Computed values

diamond cubic silicon, defect pair of N on a lattice site and an O interstitial defect, charge -1, C1 symmetry, local vibrational mode: the 2nd highest of 4 | r²SCAN | wave number within the harmonic approximation: 779 cm^-1 | harmonic vibrational frequency (64-site supercell, single k-point): 765 cm^-1 | harmonic vibrational frequency with the defect's ¹⁴N replaced by ¹⁵N: 759 cm^-1